r2SCAN+rVV10 run on Tl₂AgBr₃Cl (space group Amm2) finished: electron density of states mass = 5.5 m_e, effective density of conduction states at 300 K = 3.2e+20 per cm³, distance to the next conduction band of its spin = 2.93 eV, hole mass = 0.54 m_e, hole density of states mass = 0.52 m_e, effective density of valence states at 300 K = 9.5e+18 per cm³
r2SCAN run on Ba3Ge2B6O16 (space group P-1) finished: electron density of states mass = 0.65 m_e, effective density of conduction states at 300 K = 1.3e+19 per cm³, distance to the next conduction band = 0.92 eV, hole mass = 7.9 m_e, hole density of states mass = 8.2 m_e, effective density of valence states at 300 K = 5.9e+20 per cm³
r2SCAN+rVV10 run on RbICl₂ (space group R3̄m) finished: electron density of states mass = 2.2 m_e, effective density of conduction states at 300 K = 7.9e+19 per cm³, distance to the next conduction band = 3.43 eV, hole mass = 1.4 m_e, hole density of states mass = 3.5 m_e, effective density of valence states at 300 K = 1.6e+20 per cm³
r2SCAN run on Eu₂Nb₂O₇ (space group C2/m) finished: electron density of states mass = 2.6 m_e, effective density of conduction states at 300 K = 1.1e+20 per cm³, distance to the next conduction band of its spin = 0.22 eV, distance to the conduction bottom of the other spin = 0.26 eV, hole mass = 26 m_e, hole density of states mass = 13 m_e
r2SCAN+rVV10 run on C₁₅H₁₃BrO₃S (space group P2₁) finished: electron density of states mass = 6.9 m_e, effective density of conduction states at 300 K = 4.5e+20 per cm³, distance to the next conduction band = 0.00 eV, hole mass = 11 m_e, hole density of states mass = 9.5 m_e, effective density of valence states at 300 K = 7.4e+20 per cm³
r2SCAN+rVV10 run on GdH₂Cl (space group R3̄m) finished: electron density of states mass = 5.6 m_e, effective density of conduction states at 300 K = 3.3e+20 per cm³, distance to the next conduction band of its spin = 0.19 eV, hole mass = 0.37 m_e, hole density of states mass = 1.0 m_e, effective density of valence states at 300 K = 2.5e+19 per cm³
r2SCAN+U run on MgNi₄CoO₈ (space group P1̄) finished: electron density of states mass = 0.55 m_e, effective density of conduction states at 300 K = 1e+19 per cm³, distance to the next conduction band of its spin = 0.43 eV, distance to the conduction bottom of the other spin = 0.17 eV, hole mass = 2.0 m_e, hole density of states mass = 1.4 m_e
r2SCAN+rVV10 run on TlHgPF6 (space group Cm) finished: electron density of states mass = 1.0 m_e, effective density of conduction states at 300 K = 2.6e+19 per cm³, distance to the next conduction band = 1.75 eV, hole mass = 0.75 m_e, hole density of states mass = 1.1 m_e, effective density of valence states at 300 K = 2.9e+19 per cm³